Simulation summary

Crystal & Case & Functional & Remark & Reaction energy (to the separated products) [eV] & Reaction energy (to the adsorbed products, before desorption) [eV] & Desorption energy of the gaseous product [eV] \\
\hline
otherwise H-terminated Si(110) & reaction SiH2Cl* → SiH* + HCl(g) (elimination from an adsorbed fragment; the group's Cl leaves with one of its own H atoms) at two bonded surface atoms (Si-SiH2Cl and Si-H), 1.25 nm² cell & ωB97M-V//r2SCAN+rVV10 with a CCSD(T) cluster correction & not checked against measurements & 3.09 & 3.00 & 0.09 \\